{"compound": "bare monoclinic HfO2(001)", "system": "surface Hf atom (bonded to 4 O, and to O of the adsorbate; 0.9 Å below the adsorbate-free surface's top heavy atom) beside intact adsorbed iPrOH, coverage 0.95 per nm²", "method": "r2SCAN on r2SCAN+rVV10 geometries", "remark": "the surface is metastable, as it has a lower form; at best metastable, as a reacted form is lower; a bond of the surface opens", "Bader charge of Hf (ground state) [e]": 2.55, "Bader charge of Hf (with the core hole, counting its charge) [e]": 2.70}
{"compound": "AlN", "system": "oxygen at the nitrogen position adjacent to boron at the aluminum position, charge -1, C1 but nearly Cs symmetry, atom: the defect's B, with 3 N and 2 Al as neighbours", "method": "r²SCAN", "single-atom (Einstein) wavenumber (stiffest axis, with all other atoms held) [cm-1]": 703, "single-atom (Einstein) wavenumber (middle axis, with all other atoms held) [cm-1]": 604, "single-atom (Einstein) wavenumber (softest axis, with all other atoms held) [cm-1]": 572}